DFT results

formula, system, theory, remark, shortest O–Ti bond [Å], max. O-Ti bond distance [Å]
"TiN(111), with a full layer of O in the places of the next N, and H on one O in three", "surface O atom (bonded to 3 Ti; level with the adsorbate-free surface's top heavy atom) beside intact adsorbed TaCl5, coverage 1.08 per nm²", r2SCAN+rVV10, an idealized termination; a bond of the surface opens, 1.84, 2.03